First-principles data

tetragonal argentic oxide (space group I41/a) | DFT-r2SCAN | high-frequency dielectric constant: 17.7 | vibrational part of the static dielectric constant: 3.97 | refractive index (RI): 4.21 | birefringence magnitude: 1.394 | reflectance R (hν < Eg): 0.379 | electronic polarizability αe: 5.44 Å³ per formula unit
hexagonal tungstia (space group P6/mmm) | DFT-r2SCAN (remark: has imaginary modes) | high-frequency dielectric constant: 6.72 | refractive index (RI): 2.59 | birefringence magnitude: 0.136 | reflectance R (hν < Eg): 0.197 | electronic polarizability αe: 9.35 Å³ per formula unit | maximum polar-mode LO frequency ωLO: 925 cm-1; vs experiment: WO3 (P21/c): electronic permittivity 5 (300 K), refractive index 2.3, size of the birefringence 0.42 (single crystal, 298 K, maximum birefringence, modified Chaulnes method)
monoclinic Na3Sc(BO3)2 (space group P21/c) | DFT-HSE06 | high-frequency dielectric constant: 2.75 | refractive index (RI): 1.66 | birefringence magnitude: 0.096 | reflectance R (hν < Eg): 0.061 | electronic polarizability αe: 11.6 Å³ per formula unit
rhombohedral silver(I) hexafluorophosphate (space group R-3m) | r2SCAN and r2SCAN+rVV10 (remark: has imaginary modes) | high-frequency dielectric constant: 2.24 | refractive index (RI): 1.50 | birefringence magnitude: 0.025 | reflectance R (hν < Eg): 0.040 | electronic polarizability αe: 6.40 Å³ per formula unit | maximum polar-mode LO frequency ωLO: 911 cm-1